Formula	Space group	Case	Theory	Remark	ΔE<sub>f</sub> [eV atom⁻¹]	expt.
Hf1 O12 Pb4 Ti1 Zr2	Amm2, No. 38	-	MACE-MPA-0 (machine-learned potential)	-	-2.58	-
Bi1 Ni1 P1	Pca2<sub>1</sub>, No. 29	-	GGA-PBE	doubtful: it includes the strain energy of another functional's geometry	-0.02	-
LaY5Nb2O14	C2/m	-	GGA-PBE	-	-3.37	-
L12 LaPb3	Pm-3m	-	DFT-LDA	-	-0.54	formation enthalpy = -49.18 kcal/mol (AuCu3 type, 298 K, DTA)
Ga4 N1 P3	P-43m, No. 215	-	r2SCAN meta-GGA	doubtful: it includes the strain energy of another functional's geometry	-0.39	-
Ga2 In4 S1 Se5	Cm, No. 8	two-dimensional structure, layer count 1	DFT-LDA	doubtful: it includes the strain energy of another functional's geometry	-0.48	-
Cd1 Na4 S4 Zn1	I222, No. 23	-	GGA-PBEsol	-	-0.94	-
Sc9B3InSn2	P-3m1	-	TPSS	doubtful: it includes the strain energy of another functional's geometry	-0.57	-
Sb2Se3	Pnma	-	r2SCAN+D3(BJ)	doubtful: it includes the strain energy of another functional's geometry	-0.28	formation enthalpy = -127.7 kJ/mol (298 K)
Hf3C2N	I4/mmm	-	GGA-PBEsol	-	-1.38	-
InGa2Al3P6	Cm	-	GGA-PBEsol	-	-0.45	-
Ge2 Hf1 O8 Zr1	I-4, No. 82	-	r2SCAN meta-GGA	doubtful: it includes the strain energy of another functional's geometry	-2.87	-
Ag3 Cd1	P6<sub>3</sub>/mmc, No. 194	-	GGA-PBE	doubtful: it includes the strain energy of another functional's geometry	-0.02	-
Cu3 Rh1	Cmmm, No. 65	-	PET-OMat-S (machine-learned potential)	-	0.03	-
Ba3 Ge1 O5	I4/mcm, No. 140	-	MACE-MPA-0 (machine-learned potential)	-	-2.61	-
Mo1 Se1 Te1	P2<sub>1</sub>/m, No. 11	two-dimensional structure, layer count 1	PBE+D3(BJ)	-	-0.33	-
PtPdGeSi	Pmn21	-	GGA-PBE	doubtful: it includes the strain energy of another functional's geometry	-0.49	-
Al2 As1 Ga2 Sb3	Cm, No. 8	-	GGA-PBE	-	-0.22	-
Mn1 Te2	Pa-3, No. 205	-	GGA-PBE	-	-0.13	formation enthalpy = -123.4 kJ/mol (cubic, 298 K)
Al1 Ga1 In1 Lu1 O6	Cm, No. 8	-	PBE+D3(BJ)	doubtful: it includes the strain energy of another functional's geometry	-2.46	-
Al1 In5 N3 P3	P31m, No. 157	-	GGA-PBE	-	0.01	-
Mn1 Rh1	Pm-3m, No. 221	-	GGA-PBEsol	-	-0.09	-
YLaSiGeO7	P1	-	GGA-PBEsol	-	-2.95	-
CdZn3O4	Cm	-	LAK	doubtful: it includes the strain energy of another functional's geometry	-1.67	-